Calculated properties

Q: What does HISS give for Au8Ga2Sc (C2/m)?
A: The calculated band gap is 0.00 eV.

Q: What does HSE give for Pb_In (site 3 of 5) in Ga3In5P8 (Cm) (1 in 15) (remark: doubtful: differences from other cells or methods may come from unequal k-meshes, smearings or other settings)?
A: The calculated max. energy gap near EF is 0.985 eV.

Task: estimate the HSEsol result for PScTi(100) (P4/nmm) (13.0 Å film).
Answer: electronic DOS in a window of about ±0.2 eV centered on the Fermi energy 0.731 states/eV per atom

Task: estimate the HSE06@PBE result for MoSSe3W (P21/m).
Answer: calculated band gap 1.32 eV

Q: What does r²SCAN give for Ba3WO6 (C2/m)?
A: The orientationally averaged effective hole mass (harmonic average) is 1.881 m_0.

Task: estimate the r2SCAN+rVV10 result for Ag substituting for Po in PoSe3 (Im-3m) (1 in 16) (remark: doubtful: the cells may differ in a second way, such as a distortion that only some of them made, so their differences needn't come from the stated change).
Answer: ΔE_sub -1.28 eV

Q: What does HSE give for Ba2GaMg2(001) (C2/c) (11.2 Å film)?
A: The calculated band gap is 0.00 eV.

Q: What does GGA-PBEsol give for As_Ge (site 3 of 7) in Ge7Si2Sn3 (Cm) (1 in 21)?
A: The electronic DOS in a window of about ±0.4 eV centered on the Fermi energy is 0.170 states/eV per atom.